Calculated properties

Within vdW-DF2, Fe substituting for Mn in MnAl12 (Im-3) (1 in 4) is found to have a substitution energy of 0.08 eV.
Gold on the copper site (Au_Cu) (site 2 of 4) in Cu6GaMn (Amm2) (site fraction 1/24) was studied in MACE-MPA-0 (machine-learned potential), where its substitution energy equals -0.08 eV.
Within BEEF-vdW, bismuth on the tellurium site (Bi_Te) (site 1 of 2) in Cd6SSe3Te2 (Pm) (site fraction 1/8) (remark: doubtful: it includes the strain energy of another functional's geometry) is found to have a substitution energy of 1.86 eV.
Within BEEF-vdW, cobalt on the nickel site (Co_Ni) in BaGe2NiSn (I4mm) (site fraction 1/5) is found to have a substitution energy of 0.50 eV.